HSE06 gives strontium magnesium molybdenum oxide (Sr2MgMoO6) [I4/m] a total magnetic moment per atom of 0.00 μB per atom.

r2SCAN predicts that double perovskite strontium aluminum tantalate [Fm-3m] has a volume per atom of 11.8 Å3/atom.